First-principles data

| Crystal | Theory | Remark | Result |
|---|---|---|---|
| gas-phase reaction P(CH3)3 → P(CH3)2 + CH3 | PBE0-D3(BJ) | - | reaction enthalpy at 298 K 300.8 kJ/mol; ΔrS at 298 K, 1 bar 173 J/(mol K) |
| the gas-phase ligand exchange In(CH3)3 + SiCl4 → In(CH3)2Cl + SiCl3CH3 | CCSD(T)//ωB97X-D3(BJ) | not checked against measurements | enthalpy of reaction at 298 K -91.5 kJ/mol |
| gas-phase protolysis Mo(CH2CHCH2)Cp(CO)2 + HCl → Mo(CH2CHCH2)Cl(CO)2 + CpH | r2SCAN-D4//ωB97X-D3(BJ) | the same calculation in ωB97M-V missed its lab check on transition metals' reaction enthalpies | enthalpy of reaction at 298 K 101.2 kJ/mol |
| gas-phase reaction WHF5 → WF4 + HF | r2SCAN-D4//PBE0-D3(BJ) | not checked against measurements | reaction enthalpy at 298 K 140.2 kJ/mol |
| gas-phase reaction Nb((CH3)3CN)(N(CH3)2)3 → Nb(N(CH3)2)3 + (CH3)3CN | PBE0-D3(BJ) | not checked against measurements; a species has a lower, rearranged form | reaction enthalpy at 298 K 525.8 kJ/mol; ΔrS at 298 K, 1 bar 205 J/(mol K) |
| gas-phase reaction Zr(NEt2)4 + H2O → Zr(NEt2)3(OH) + HNEt2 | ωB97M-V//PBE0-D3(BJ) | not checked against measurements | reaction enthalpy at 298 K -67.3 kJ/mol; Gibbs energy change on reaction at 298 K and 1 bar -81 kJ/mol; Gibbs energy change on reaction at 500 K and 1 bar -92 kJ/mol; Gibbs energy change on reaction at 700 K and 1 bar -103 kJ/mol |
| gas-phase reaction InCl2(NHMe) → InHCl2 + HN=CH2 | ωB97M(2)//PBE0-D3(BJ) | not checked against measurements | reaction enthalpy at 298 K 109.1 kJ/mol |
| gas-phase reaction MoCp2H2 + NH3 → MoCpH2(NH2) + CpH | PBE0-D3(BJ) | not checked against measurements; a ground state's spin is unsure | reaction enthalpy at 298 K 219.8 kJ/mol; molar reaction entropy Δ_rS_m at 298 K and 1 bar 63 J/(mol K) |